Crystal  Symmetry  Theory  E_mix (ref. LiScAgAl and LiScAgGa, both F-43m) [meV/atom]
Li3Sc3Ag3Al2Ga  Imm2  hybrid DFT (HSE06)  0.128